DFT results

| Formula | System | Theory | Result |
|---|---|---|---|
| CH2C(O)O* dissociation to CHC(O)O* + H* at the (111) surface of rhodium | - | rev-vdW-DF2 | C-H bond length in the transition state (breaking bond) 1.60 Å; abs(ν_imag) at the TS, rigid slab 763 cm⁻¹; Q_ads^TS (Bader, net) -0.63 e; ZPE difference between transition state and initial state -0.15 eV |
| the reaction CH3CH* → CH2CH* + H* on Mo(110) | - | rev-vdW-DF2 | C-H bond length in the transition state (breaking bond) 1.54 Å; abs(ν_imag) at the TS, rigid slab 915 cm⁻¹; Q_ads^TS (Bader, net) -0.91 e; ZPE difference between transition state and initial state -0.11 eV |
| reaction Ir(acac)(CO)2* + O* → Ir(CH3C(O)CC(CH3)O)(CO)2* + OH* on Ir(111) precovered with 5.0 O per nm² | 1.61 nm² cell, acac: acetylacetonate | rev-vdW-DF2 | C-H bond length in the transition state (breaking bond) 1.51 Å; d_TS(H-O), forming bond 1.16 Å; abs(ν_imag) at the TS, rigid slab 1052 cm⁻¹; Q_ads^TS (Bader, net) -0.70 e; ZPE difference between transition state and initial state -0.19 eV |
| reaction of adsorbed cyclo[C(CH2)CCCCHCH] with adsorbed O to adsorbed cyclo[C(CH)CCCCHCH] and OH on Ru(10-15) | - | rev-vdW-DF2 | C-H bond length in the transition state (breaking bond) 1.47 Å; d_TS(H-O), forming bond 1.19 Å; abs(ν_imag) at the TS, rigid slab 1451 cm⁻¹; Q_ads^TS (Bader, net) -1.70 e; ZPE difference between transition state and initial state -0.13 eV |